Within r²SCAN, V_{O} in o-hafnium dioxide [Pca21, orthorhombic] (O site, CN = 4 (Hf), d_avg = 2.18 Å, M = 1 μB (q = -1), 0 μB (q = -2)) (remark: such energies were too low in their lab check) is found to have a vertical photoionization energy for electron emission from charge state -2 of 0.96 eV and a photon energy of vertical emission on hole capture at charge -2, if radiative of 3.98 eV.

Within rev-vdW-DF2//r²SCAN+rVV10, the reaction [C6H4N3]* + Hf(NMe2)4 → NMe2* + [C6H4N3]Hf(NMe2)3 (Hf(NMe2)4 = tetrakis(dimethylamido)hafnium) at a full inhibitor layer of benzotriazole (bound by benzotriazole + NH2* → C6H4N3* + NH3; 3.4 per nm²), less one molecule per cell, on a-Si3N4 with 4.3 NH2/nm² and 4.3 NH/nm² (slab cell with a surface area of 1.16 nm²) (remark: not checked against measurements; from a constrained structure, not a true saddle; its edge-sharing tetrahedra may be unusually reactive; one patch of a glass that a learned potential made; the slab has a lower form; the top may be a constrained point on the way into the layer) is found to have an apparent activation energy relative to the separated reactants of 0.93 eV.

A free-standing 0.79 nm thick (0001) film of Co [P63/mmc] (4 atomic layers, 300 K, current along [11-20]) was studied in RPBE on rescaled PBEsol geometries (remark: not checked against measurements; a lower magnetic state may have been missed), where its G_ball/W equals 11.6 G₀/nm, its ballistic conductance normalised to cross-sectional area equals 1.11 ×10¹⁵ S/m², its specific ballistic conductance (G/A) divided by its bulk value equals 1.04, its CRTA conductivity divided by the bulk value at identical τ equals 1.27 and its majority-spin fraction of the ballistic conductance equals 48 %.

a polar o-phase (Pca21) Hf0.5Zr0.5O2 (100) film with 6 layers of metal ions and vacuum on both sides (bare slab strained biaxially to +1.5%, with c as the polar axis and Hf planes alternating with Zr planes) was studied in HSE06 on r²SCAN+rVV10 geometries (remark: not checked against measurements; it may have no barrier to the lower form; only metastable), where its surface formation energy (mean of both faces, relative to the equally strained crystal) equals 1.4 J/m2, its E_rel (ref. bulk m-phase, P21/c, at zero strain) equals 481.9 meV per cation and its vacuum level (VL) offset of the +P face with respect to the −P face equals -0.17 eV.